Computed values

Q: What does transition-state theory on r2SCAN+rVV10 give for the reaction [S]* + Ru(tmm)(CO)3 → [S]Ru(tmm)(CO)2* + CO (Ru(tmm)(CO)3 = tricarbonyl(trimethylenemethane)ruthenium) at a full inhibitor layer of butanethiol (bound by BuSH → C4H9* + S* + ½ H2; 2.7 per nm²), less one molecule per cell, on bare W(110) surface (1.48 nm² periodic slab, gas held at 10 Pa) (remark: not checked against measurements; a lower path may exist; an upper limit; assumes that the by-product leaves freely; from a constrained structure, not a true saddle; other bonds change too; the final products' energy is unknown; the top may be a constrained point on the way into the layer; with estimated vibrations)?
A: The common logarithm of the net per-site reaction rate in s⁻¹ at 150 °C, competition from other reactions ignored is -28.1, the common logarithm of the net per-site reaction rate in s⁻¹ at 250 °C, competition from other reactions ignored is -20.1 and the common logarithm of the net per-site reaction rate in s⁻¹ at 350 °C, competition from other reactions ignored is -14.7.

Q: What does DD-r2SCAN give for a substitutional As impurity at the N site neighboring a Ga vacancy defect in hexagonal gallium nitride (overall spin moment 1 μB when the defect charge is 0, 0 μB when it is -1) (remark: the same atoms are lower as another defect; it has rearranged away from the named sites; one charge is never the lowest (negative U); such values missed their lab check)?
A: The vertical electron photoionization energy of the defect in charge state -1 is 2.16 eV and the vertical PL energy, valence band hole captured by the defect at q = -1 is 1.53 eV.

Q: What does r2SCAN give for an O atom (bonded to 4 In at 2.16 to 2.35 Å) in amorphous multicomponent oxide with In, Ga and Zn cations in a mole ratio of 5:1:3 (pristine structure from quench run 1) (remark: such values missed their lab check; a learned potential made the glass)?
A: The C_Q(¹⁷O) is -2.34 MHz and the η (EFG) is 0.29.

Task: estimate the r2SCAN result for fluorine interstitial in melt-quenched amorphous InGaZnO₄ (270 K/ps) (charge -1, as a fluoride ion, with F bonded to In at 2.09 Å, Zn at 2.14 Å, In at 2.35 Å) (remark: a learned potential made the glass).
Answer: highest harmonic LVM wavenumber of the defect in a rigid host 434 cm-1 and net Bader charge of that fluorine atom -0.80 e

Q: What does scalar-relativistic Hartree-Fock give for an isolated system of one neutral molybdenum atom and one neutral lanthanum atom (lowest electronic state found, head-on collision, vs. center-of-mass energy) (remark: not checked against measurements)?
A: The distance of closest approach at 3000 eV is 0.514 Å.

Task: estimate the r2SCAN+rVV10 result for a short-circuited capacitor of orthorhombic Pca2_1 Hf₀.₅Zr₀.₅O₂(001) with TaN(001) electrodes (8 cation planes thick, ordered alloy, rock-salt TaN strained to fit the film, abrupt single-domain model, polarization counted from cubic fluorite, at the interface that the polarization points away from) (remark: not checked against measurements; the electrode is strained by up to 6.9%; the film reconstructed here).
Answer: areal number density of film O to electrode Ta contacts 9.5 per nm², shortest distance from a film oxygen atom to an electrode tantalum atom 2.02 Å, average O–Ta contact length (O in the film, Ta in the electrode) 2.06 Å, areal number density of film Hf to electrode N contacts 3.8 per nm², shortest distance from a film hafnium atom to an electrode nitrogen atom 2.18 Å and average Hf–N contact length (Hf in the film, N in the electrode) 2.53 Å

Task: estimate the r2SCAN-D4//ωB97X-D3(BJ) result for gaseous SiMe2 (name: dimethylsilicon) (remark: this method's mean absolute error is over its lab check's limit).
Answer: EA (adiabatic) 0.66 eV

Task: estimate the r2SCAN result for interstitial B at the Σ3 (112)[1-10] symmetric tilt grain boundary in CsCl-type RuAl (one solute atom per 0.87 nm²) (remark: not checked against measurements; the host has moments that may be an artifact).
Answer: Rice-Wang change in work of separation per solute atom, solute at its most stable site on either fracture surface (negative if embrittling) -0.42 eV, change in work of separation per unit area (solute at its most stable site on either fracture surface) -0.08 J m⁻² and E(solute at its most stable site on either fracture surface) − E(solute on an interstitial site in bulk RuAl) -1.77 eV

Task: estimate the binary-encounter-Bethe (BEB) theory on Hartree-Fock orbitals with an ωB97M-V threshold result for gaseous Mo(NtBu)2H2 (name: bis(tert-butylimido)dihydridomolybdenum) (remark: not checked against measurements; Hartree-Fock's electronic state may differ from DFT's).
Answer: peak electron-impact TICS 29.5 Å² and electron energy at the ionization cross section maximum 76 eV

Task: estimate the PBEsol ΔSCF on r2SCAN geometries result for C on N's site next to interstitial H in Si2N2O (Cmc21) (charge 0, atom: N with 3 Si at 1.73 to 1.74 Å, 2.7 Å from the defect) (remark: such values missed their lab check).
Answer: N 1s core-level binding energy shift from the defect-free crystal 0.15 eV

Task: estimate the r2SCAN+rVV10 result for anatase TiO2 with 3 Ga for Ti and 1 interstitial Ga in 16 formula units (lowest arrangement found, stress-free, space group P1, the ideal anatase cell's axes a ≤ b) (remark: not checked against measurements; the cell is polar, so this may be a frozen ferroelectric's response; includes local shifts around the defects).
Answer: polarization P from ionic displacements and formal charges 7.3 μC cm⁻²

Task: estimate the PBEsol ΔSCF on r2SCAN+rVV10 geometries result for a surface Si atom (bonded to 4 Ni and Si, and to S of the adsorbate; level with the adsorbate-free surface's top heavy atom) beside intact adsorbed COS on bare NiSi(010), in the setting Pnma, whose b is the shortest axis (coverage 0.89 per nm²) (remark: its lab check passed, but had no case like this; the thin slab distorts; the surface is metastable, as it has a lower form).
Answer: binding energy Eb of the silicon 2p3/2 level with respect to the Fermi energy after calibration to one experimental line 99.72 eV and EB(Si 2p3/2) − EB(substrate Si 2p3/2) -0.05 eV

Task: estimate the r2SCAN result for Ge on Ta's site in amorphous TaN (mean over sites) (remark: not checked against measurements; a learned potential made the glass; some hops don't start from their lowest state; some hops end in hardly any well; the glass settled further at some sites; sites were chosen for an easy hop of the host's atom).
Answer: barrier to jump into a neighbouring Ta vacancy 0.43 eV

Task: estimate the LAK on r2SCAN geometries result for a Zn atom (bonded to 4 O; 2.46 Å from the defect) at interstitial H (charge +1; as a hydroxyl; nearest metals Zn at 2.5 Å, Zn at 2.5 Å, Zn at 2.5 Å, Ga at 3.2 Å and Ga at 3.2 Å) in amorphous multicomponent oxide with In, Ga and Zn cations in a mole ratio of 1:2:1 (remark: such values missed their lab check; a learned potential made the glass).
Answer: nuclear quadrupole coupling constant C_Q of ⁶⁷Zn -24.6 MHz

Q: What does r2SCAN ΔSCF on r2SCAN+rVV10 geometries give for an O atom (in C2H6AlO3; bonded to 2 O) of the adsorbed product of the step O-AlMe2* + O3 → O-AlMe(CH2-OOOH)* (earlier: AlMe3 monomer binds at O-H and loses Me as CH4) on SiO₂(101) (α-cristobalite, single SiOH: 4.9 nm⁻²) (adsorption density 0.61 nm⁻²) (remark: its lab check passed, but had no case like this; the product may have lower forms)?
A: The O 1s XPS shift due to initial-state effects, measured from the substrate's own peak is 2.68 eV.

Task: estimate the TASK on r2SCAN+rVV10 geometries result for a short-circuited capacitor of tetragonal P4mm KNbO₃(001) with Ru-terminated RuAl(001) electrodes (thickness 17 cation planes, terminated by NbO₂, RuAl in the CsCl structure strained to match the ferroelectric, abrupt junctions, single-domain state) (remark: the same calculation in HSE06 missed its lab check; the electrode is strained by up to 5.8%; sensitive to the k-mesh; carriers spilled into the film in r2SCAN+rVV10, so barriers and fields reflect a pinned band edge, not the interface).
Answer: electron Schottky barrier height with polarization pointing away from the interface 0.67 eV, electron barrier height for polarization directed toward the interface -0.34 eV, hole barrier height for polarization directed away from the interface 1.76 eV and hole barrier Φh at the interface with positive bound polarization charge 2.78 eV

Task: estimate the HSE06 ΔSCF on r2SCAN+rVV10 geometries result for a surface In atom (bonded to 4 O, and to Cl of the adsorbate; 1.0 Å below the adsorbate-free surface's top heavy atom) beside reacted MoO2Cl2 (split into ClMoO2 (on In and O) and Cl (on In)) on bare bixbyite In2O3(111) (coverage 0.56 per nm²) (remark: its lab check passed, but had no case like this; its calibration, in a metal, may not carry over; other products may be lower).
Answer: indium 3d5/2 ionisation energy referred to the adsorbate-free surface's vacuum level after calibration against a single measured line 449.97 eV

Task: estimate the rev-vdW-DF2 result for a parallel-stacked heterobilayer of PtSe₂ on SnS₂ switched from AbC AbC to AbC BcA by interlayer sliding (stacking notation starts at the bottom, capitals mark anions, common in-plane lattice imposed on the layers) (remark: not checked against measurements).
Answer: lattice const. 3.695 Å, change in the electrostatic potential rise from the vacuum below to the vacuum above 73.2 mV and switchable 2D polarization (half the absolute change in out-of-plane dipole moment per unit area) 0.324 pC/m

Q: What does r2SCAN+rVV10 give for iPrOH adsorbed on hydroxylated α-Al2O3(0001), with 15.3 bridging OH per nm² (associative (non-dissociative) adsorption at 0.73 nm⁻²)?
A: The deformation energy of the substrate is 0.08 eV, the deformation energy of the adsorbate is 0.04 eV, the adsorbate-surface interaction energy relative to the deformed fragments is -0.94 eV and the dispersion component of the adsorption energy from the nonlocal correlation functional is -0.25 eV.

Q: What does B2GP-PLYP-D3(BJ)//ωB97X-D3(BJ) give for the gas-phase EI fragmentation RhI₂ + e⁻ → [RhI]⁺ + I + 2e⁻ (remark: not checked against measurements; includes a large, rough spin-orbit shift; a ground state's spin is unsure)?
A: The 0 K thermochemical limit for the reaction is 10.14 eV.

Task: estimate the transition-state theory on HSE06-D3(BJ)//r2SCAN+rVV10 result for the reaction O-H* + MoCl5 → O-MoCl4* + HCl at a full inhibitor layer of butanethiol (bound by BuSH + OH* → C4H9S* + H2O; 3.0 per nm²), less one molecule per cell, on hydroxylated monoclinic ZrO₂(1̄11) with 4.5 bridging OH nm⁻² (1.33 nm² periodic slab, gas held at 10 Pa) (remark: not checked against measurements; from a constrained structure, not a true saddle; the true top may be higher; with estimated vibrations).
Answer: base-10 logarithm of the unimolecular rate constant from the adsorbed state in s⁻¹ at 400 °C 1.8

Q: What does HSE06 on r2SCAN geometries give for 90° Shockley partial dislocation with an C interstitial in cubic silicon (Si) (Fd3̄m, cubic) (Burgers vector 1/6⟨112⟩, line along ⟨110⟩, glide plane (111), core structure: glide set, with the double-period reconstruction, one defect per 15.4 Å of line) (remark: the same calculation in r2SCAN missed its lab check)?
A: The defect–dislocation interaction energy at defect charge q = 0, with attraction counted as positive is 1.87 eV and the defect–dislocation interaction energy at defect charge q = +1, with attraction counted as positive is 1.70 eV.

Q: What does PBEsol give for D023 Al3Zr (I4/mmm) (r2SCAN structure)?
A: The ballistic conductance per unit area across the (001) plane is 0.292 ×10¹⁵ S/m², the ballistic conductance per unit area across the (100) plane is 0.436 ×10¹⁵ S/m², the ballistic conductance per unit area across the (110) plane is 0.434 ×10¹⁵ S/m², the ballistic conductance per unit area across the (101) plane is 0.433 ×10¹⁵ S/m² and the ballistic conductance per unit area across the (111) plane is 0.430 ×10¹⁵ S/m².

Task: estimate the PBEsol + a wind-force scattering model result for the jump of one host Al atom into a neighboring Al vacancy in AuAl (P21/m) (3.43 Å jump with fractional vector 0, -1, 0, from the 2e Al site whose nearest neighbor is Au at 2.59 Å to an equivalent one, cell with β = 92°) (remark: the same calculation in r2SCAN missed its lab check).
Answer: electron-wind coefficient K = Z*_wind ρ for current along the jump (negative for a push along the electron flow) -53 μΩ cm

Q: What does scalar-relativistic CCSD(T) give for an isolated pair of neutral Si and Ru atoms (lowest electronic state found, relative to the separate atoms) (remark: not checked against measurements)?
A: The two-body interaction energy at 1.8 Å separation is -2.469 eV and the two-body interaction energy at 2 Å separation is -3.890 eV.

Task: estimate the r2SCAN + T-matrix and Boltzmann transport result for an interstitial Zn atom in diamond-cubic germanium (1 × 10²⁰ neutral defects per cubic centimeter) (remark: this method missed its lab check; sensitive to a small gap between the defect's levels).
Answer: κL (300 K, massless defect, IFC perturbation only) 40.5 W/m-K

Task: estimate the harmonic transition-state theory on rev-vdW-DF2 result for the reaction CH3C(CH2)C(CH2)CH2* → CH2C(CH2)C(CH2)CH2* + H* on Ru/Si-terminated CsCl-type RuSi(110) (remark: this method missed its lab check on barriers).
Answer: 200 °C forward rate constant, log10(k/s⁻¹) 4.7, 300 °C forward rate constant, log10(k/s⁻¹) 6.1, 400 °C forward rate constant, log10(k/s⁻¹) 7.2 and log10(k_rev/s⁻¹) at 300 °C, per site at unit coverages 8.2

Task: estimate the PBEsol result for the band of the N-H stretch of weakly hydrogen-bonded NH bonded to two Si (one mode per cell) at the reacting site before the step N-H* + SiMe2(NMe2)2 → N-SiMe(NMe2)2* + CH4 on β-Si₃N₄(0001) with NH₂ and NH coverages of 6.0 and 6.0 nm⁻² (lateral cell size 1.5 nm²).
Answer: average length of the stretching bonds 1.040 Å

Q: What does transition-state theory on r2SCAN+rVV10 give for the reaction pyridine → C5H5N(H)* (in which the surface's O-H bond parts, with what it took from the surface in brackets) on a-Ta₂O₅ with a surface OH coverage of 4.7 per nm² (1.27 nm² periodic slab, gas held at 10 Pa) (remark: this method missed its lab check on sticking probabilities; from a constrained structure, not a true saddle; one patch of a glass that a learned potential made; the product isn't quite the equation's; the slab has a lower form; with estimated vibrations)?
A: The log10(k_−1/s⁻¹) for the reverse step at 250 °C is 12.4.

Task: estimate the rev-vdW-DF2 result for the reaction MoH2Cp2* → MoH2(Cp)* + (Cp)* on Mo(110) precovered with 1.1 (Cp) per nm² (simulation cell of 1.75 nm² in the surface plane) (remark: this method missed its lab check on clean surfaces' barriers; it may split as it lands; the barrier may be far too high, as the path may not begin at the reactant's lowest pose).
Answer: barrier height from the adsorbed reactant to the transition state 0.48 eV

Q: What does r2SCAN give for a Zn atom (bonded to 4 O; to 5 O without the defect; 3.80 Å from the defect) at interstitial H (charge -1; as H on metal; nearest metals Zn at 1.7 Å, Ga at 1.8 Å, In at 2.6 Å, Ga at 3.2 Å and Zn at 3.2 Å) in amorphous multicomponent oxide with In, Ga and Zn cations in a mole ratio of 3:1:2 (remark: such values missed their lab check; a learned potential made the glass; usually not the lowest form at this charge)?
A: The nuclear quadrupole coupling constant C_Q of ⁶⁷Zn is -19.1 MHz and the η (EFG) is 0.40.

Task: estimate the r2SCAN+rVV10 result for the reaction BuNH2 → C4H10N* + H* (by N-H scission, with the H going to the surface's N; BuNH2 = butylamine) on TiN(100) (clean surface) (lateral cell area: 1.16 nm²).
Answer: H-N distance of the bond formed in the reaction, in the product geometry 1.05 Å